LAK on r2SCAN geometries run on a-InGaZnO4 (cooling rate 3 K/ps), In atom (neighbours O at 2.06, 2.15, 2.23, 2.25, 2.27 and 2.33 Å; nearest metal Ga at 2.96 Å; 2.87 Å from the defect) at interstitial H (charge 0; as H on metal; nearest metals Zn at 1.7 Å, Ga at 2.2 Å, Ga at 2.7 Å, In at 2.9 Å and Zn at 3.2 Å) (remark: a learned potential made the glass; this form is never the stable one in HSE06) finished: integrated s spin density within the atom's PAW sphere = -0.002 electrons, n_p↑ − n_p↓ within the atomic PAW sphere = -0.003 electrons, d contribution to the atomic spin moment inside the PAW sphere = -0.001 electrons